PBEsol gives AgInSr [Imm2, #44] a longitudinal speed of sound in a polycrystal of 3.383 km/s, a transverse speed of sound in a polycrystal of 1.783 km/s and an elastic Debye temperature of 199.1 K.

PET-OMat-S (machine-learned potential) predicts that BaCa3Pd [Pm-3m] has a longitudinal speed of sound in a polycrystal of 3.560 km/s, a transverse speed of sound in a polycrystal of 1.986 km/s and an elastic Debye temperature of 193.9 K.

HSE06 gives Au2V [Immm, #71] (remark: not the ground state; doubtful: it relaxed to a cell whose proportions differ from the given one's by over 8%) a longitudinal speed of sound in a polycrystal of 3.366 km/s, a transverse speed of sound in a polycrystal of 1.628 km/s and an elastic Debye temperature of 210.8 K.

SevenNet-l3i5 (machine-learned potential) predicts that F6MgPd [Fm-3m, #225] has a longitudinal speed of sound in a polycrystal of 5.828 km/s, a transverse speed of sound in a polycrystal of 2.883 km/s and an elastic Debye temperature of 388.4 K.

r²SCAN predicts that rock-salt InP [Fm-3m] has a longitudinal speed of sound in a polycrystal of 4.997 km/s, a transverse speed of sound in a polycrystal of 2.808 km/s and an elastic Debye temperature of 338.3 K. Experimentally, InP (F-43m) has a longitudinal speed of sound of 4.99 km/s. Experimentally, InP (zincblende, F-43m) has a transverse speed of sound of 3.1 km/s (300 K) and a Debye temperature of 321 K (0 K).

PBEsol gives BePSb3Si2Zn [P1, #1] a longitudinal speed of sound in a polycrystal of 5.076 km/s, a transverse speed of sound in a polycrystal of 2.951 km/s and an elastic Debye temperature of 341.4 K.

PBEsol gives TaNb2Mo2Rh [I4mm] a longitudinal speed of sound in a polycrystal of 5.457 km/s, a transverse speed of sound in a polycrystal of 2.575 km/s and an elastic Debye temperature of 341.6 K.

PET-OMAD-S (machine-learned potential) gives CdY2Ag [Fm-3m] a longitudinal speed of sound in a polycrystal of 3.669 km/s, a transverse speed of sound in a polycrystal of 1.786 km/s and an elastic Debye temperature of 207.1 K.

PBEsol gives InAlGa2PSb3 [Cm] a longitudinal speed of sound in a polycrystal of 4.316 km/s, a transverse speed of sound in a polycrystal of 2.417 km/s, an elastic Debye temperature of 264.5 K and a density of states within about 0.4 eV of the Fermi level of 0.063 states/eV per atom.

HISS predicts that BrF4I3Rb4 [Amm2, #38] has a longitudinal speed of sound in a polycrystal of 2.412 km/s, a transverse speed of sound in a polycrystal of 1.123 km/s and an elastic Debye temperature of 121.4 K.

PET-OMat-S (machine-learned potential) gives Pt6SbSn [Fm-3m, #225] a longitudinal speed of sound in a polycrystal of 3.627 km/s, a transverse speed of sound in a polycrystal of 1.412 km/s and an elastic Debye temperature of 185.8 K.

rVV10 predicts that ordered TlI0.25Cl0.75 [Cm, #8] has a longitudinal speed of sound in a polycrystal of 2.079 km/s, a transverse speed of sound in a polycrystal of 0.970 km/s and an elastic Debye temperature of 101.3 K.

PBEsol gives CaMg3N4Rh4 [I4/mmm, #139] a longitudinal speed of sound in a polycrystal of 6.131 km/s, a transverse speed of sound in a polycrystal of 3.309 km/s and an elastic Debye temperature of 467.1 K.

PBEsol gives AgCa4Pd4Zn [C2/m, #12] a longitudinal speed of sound in a polycrystal of 4.276 km/s, a transverse speed of sound in a polycrystal of 2.179 km/s and an elastic Debye temperature of 263.6 K.

PET-OMAD-S (machine-learned potential) gives MoTaTiW [F-43m, #216] a longitudinal speed of sound in a polycrystal of 4.316 km/s, a transverse speed of sound in a polycrystal of 1.699 km/s and an elastic Debye temperature of 227.7 K.

r²SCAN predicts that GaMnNb [I4mm, #107] (remark: doubtful: it relaxed to a cell whose proportions differ from the given one's by over 8%) has a longitudinal speed of sound in a polycrystal of 4.917 km/s, a transverse speed of sound in a polycrystal of 2.595 km/s and an elastic Debye temperature of 347.4 K.

PBEsol gives ordered CdGe0.5Si0.5AsP [C2, #5] a longitudinal speed of sound in a polycrystal of 4.872 km/s, a transverse speed of sound in a polycrystal of 2.646 km/s and an elastic Debye temperature of 309.8 K.

PET-OMAD-S (machine-learned potential) gives AgBaBiSr [F-43m, #216] a longitudinal speed of sound in a polycrystal of 2.852 km/s, a transverse speed of sound in a polycrystal of 1.608 km/s and an elastic Debye temperature of 165.3 K.

PET-OMat-S+D3(BJ) (machine-learned potential) predicts that BaBiK [F-43m, #216] has a longitudinal speed of sound in a polycrystal of 2.522 km/s, a transverse speed of sound in a polycrystal of 1.170 km/s and an elastic Debye temperature of 108.2 K.

PBEsol gives Al2Ga3InN6 [Pmm2, #25] a longitudinal speed of sound in a polycrystal of 7.539 km/s, a transverse speed of sound in a polycrystal of 4.224 km/s and an elastic Debye temperature of 617.3 K.

PET-OMat-S (machine-learned potential) gives AlAuLiY [F-43m, #216] a longitudinal speed of sound in a polycrystal of 4.342 km/s, a transverse speed of sound in a polycrystal of 2.332 km/s and an elastic Debye temperature of 292.0 K.

PBEsol predicts that Ga2Al2TeSe5 [P1] has a longitudinal speed of sound in a polycrystal of 3.454 km/s, a transverse speed of sound in a polycrystal of 2.038 km/s and an elastic Debye temperature of 227.2 K.

PBEsol predicts that Al6CuNi5 [Immm, #71] has a longitudinal speed of sound in a polycrystal of 6.847 km/s, a transverse speed of sound in a polycrystal of 3.862 km/s and an elastic Debye temperature of 532.5 K.

HSE12s gives Cu4GaSc [F-43m, #216] a longitudinal speed of sound in a polycrystal of 5.072 km/s, a transverse speed of sound in a polycrystal of 2.814 km/s and an elastic Debye temperature of 386.5 K.

PBEsol gives SrAu2AgGe [Imm2] a longitudinal speed of sound in a polycrystal of 3.186 km/s, a transverse speed of sound in a polycrystal of 1.292 km/s and an elastic Debye temperature of 156.7 K.

PBEsol gives NVW [Imma, #74] a longitudinal speed of sound in a polycrystal of 6.324 km/s, a transverse speed of sound in a polycrystal of 3.534 km/s and an elastic Debye temperature of 525.4 K.

MACE-MPA-0 (machine-learned potential) predicts that CdLaYAl [F-43m] has a longitudinal speed of sound in a polycrystal of 3.913 km/s, a transverse speed of sound in a polycrystal of 2.165 km/s and an elastic Debye temperature of 239.2 K.

HSE06 gives Au4InLa [F-43m, #216] a longitudinal speed of sound in a polycrystal of 3.258 km/s, a transverse speed of sound in a polycrystal of 1.466 km/s and an elastic Debye temperature of 177.8 K.

PET-MAD-S 1.6 (machine-learned potential) predicts that AgLaMgNa [F-43m, #216] has a longitudinal speed of sound in a polycrystal of 3.259 km/s, a transverse speed of sound in a polycrystal of 1.575 km/s and an elastic Debye temperature of 176.8 K.

PBEsol gives Ni5Sn [Cmmm, #65] a longitudinal speed of sound in a polycrystal of 5.558 km/s, a transverse speed of sound in a polycrystal of 2.757 km/s and an elastic Debye temperature of 405.4 K.

HSE06 gives AlGeMo6 [Pm-3, #200] a longitudinal speed of sound in a polycrystal of 6.858 km/s, a transverse speed of sound in a polycrystal of 3.862 km/s and an elastic Debye temperature of 520.3 K.

PBEsol predicts that TiVGe [Ima2] has a longitudinal speed of sound in a polycrystal of 6.809 km/s, a transverse speed of sound in a polycrystal of 4.006 km/s and an elastic Debye temperature of 540.0 K.